{"compound": "clean GaAs(001)-β2(2×4)", "system": "neutral Ge atom on Ga's site, 2.55 nm² slab cell", "method": "r2SCAN+rVV10", "remark": "includes a rearrangement of the surface", "mean length of the Ge atom's bonds to the host (in the second atomic layer (a fourfold site)) [Å]": 2.49, "mean Ge-host bond length in the third subsurface layer [Å]": 2.46}